Calculated properties

Task: estimate the DFT (r2SCAN) result for La3Si on top of amorphous HfO2 (remark: a learned potential made the glass; this method failed a lab check: effective work function on HfO₂).
Answer: effective metal work function 3.242 eV

Q: What does DFT (r2SCAN) give for crystalline ScTiN2 on amorphous ZrO2 (remark: a learned potential made the glass; this method failed its lab check)?
A: The effective metal work function is 3.809 eV.